Calculated properties

Calculations on atomic F adsorbed on bare Si(111), with adatoms and rest atoms (2×2) (coverage of 0.65 nm⁻²) with r2SCAN+rVV10 (remark: this method missed its lab check; the gap nearly closes, so it's sensitive to the cell and method) yield an electronic adsorption energy ΔE$_{ads}$, exothermic negative of -5.58 eV and an adsorption energy relative to ½ F$_2$ of -4.72 eV.
Calculations on ReF$_6$ on the hydroxylated (0001) face of alpha-phase Al$_2$O$_3$ bearing 15.3 bridging OH nm⁻² (adsorbed without dissociation, 0.73/nm²) with RPBE-D3//r2SCAN+rVV10 (remark: not checked against measurements; a bond of the surface opens) yield an electronic adsorption energy ΔE$_{ads}$, exothermic negative of -0.69 eV.
Calculations on Co(iPr-amd)2 adsorbed on Co/Si-terminated CoSi2(110) (iPr-amd: N,N'-diisopropylacetamidinate) with rev-vdW-DF2 (remark: this method missed its lab check) yield an adsorbate binding energy (negative = attractive) of -2.75 eV and a formation energy relative to Co(s), CH$_4$(g), NH$_3$(g) and H$_2$(g) of 12.51 eV.
With RPBE-D3//r2SCAN+rVV10, we obtain for HfCl4 adsorbed on amorphous SiO2 with 2.1 OSiMe3 and 2.1 OH per nm² (coverage 0.69 per nm², intact) (remark: not checked against measurements; distant slab atoms move, so it may depend on the cell's size; one small patch, and a learned potential made the glass; the surface is metastable, as it has a lower form) an electronic adsorption energy ΔE$_{ads}$, exothermic negative of -0.97 eV.
Calculations on HfCp(NMe2)3 adsorbed on hydroxylated monoclinic HfO2(-111), with 2.3 terminal OH, 2.3 bridging OH and 2.3 H2O per nm² (adsorbed without dissociation, 0.76/nm²) with RPBE-D3//r2SCAN+rVV10 (remark: not checked against measurements) yield an electronic adsorption energy ΔE$_{ads}$, exothermic negative of -1.05 eV.
Calculations on CO adsorbed on the Mo(110) surface precovered with 11.4 × 10^14 O atoms/cm² (surface cell area 1.75 nm²) with RPBE//rev-vdW-DF2 (remark: the same calculation in rev-vdW-DF2 missed its lab check on clean surfaces; the layer rearranges into a higher form than its reference, and a lower one may exist; the layer has a lower arrangement that the search missed) yield an adsorbate binding energy (negative = attractive) of -0.49 eV.
Calculations on (bis(trimethylsilyl)amido)diethylindium adsorbed on bare Cu(111) (coverage 0.67 per nm², intact) with vdW-DF2 (remark: the same calculation in r2SCAN+rVV10 missed its lab check) yield an electronic adsorption energy ΔE$_{ads}$, exothermic negative of -0.76 eV.
With RPBE-D3//r2SCAN+rVV10, we obtain for W(CO)6 adsorbed on amorphous Si3N4 with 4.3 NH2 and 4.3 NH per nm² (coverage 0.86 per nm², intact) (remark: not checked against measurements; one small patch, and a learned potential made the glass; the surface is metastable, as it has a lower form; at best metastable, as a reacted form is lower in r2SCAN+rVV10) an electronic adsorption energy ΔE$_{ads}$, exothermic negative of -0.61 eV.
With vdW-DF2, we obtain for N$_2$H$_4$ on O-terminated TiN(111), with a full O layer occupying the next N layer's sites (adsorbed without dissociation, 1.08/nm²) (remark: not checked against measurements; the slab relaxes otherwise than in r2SCAN+rVV10; an idealized termination) an electronic adsorption energy ΔE$_{ads}$, exothermic negative of -1.28 eV.
Calculations on CH2NH adsorbed on Ru(10-15) with RPBE//rev-vdW-DF2 (remark: the same calculation in rev-vdW-DF2 missed its lab check) yield an adsorbate binding energy (negative = attractive) of -1.63 eV and a formation energy E$_f$ with respect to gaseous CH$_4$, NH$_3$ and H$_2$ of 0.82 eV.
With RPBE//rev-vdW-DF2, we obtain for adsorbed cyclic CH$_2$CH$_2$CH$_2$CHCH on the NiSi(111) surface exposing both Ni and Si (remark: the same calculation in rev-vdW-DF2 missed its lab check) an adsorbate binding energy (negative = attractive) of -0.74 eV and a formation energy (reference species: CH$_4$(g), H$_2$(g)) of 4.63 eV.
With r2SCAN+rVV10//rev-vdW-DF2, we obtain for Si3H8 adsorbed on Si-terminated TiSi(210) (axes b < c < a) (remark: the same calculation in rev-vdW-DF2 missed its lab check; an adsorbate has partly split) an adsorbate binding energy (negative = attractive) of -2.44 eV and a formation energy (reference species: SiH$_4$(g), H$_2$(g)) of -2.25 eV.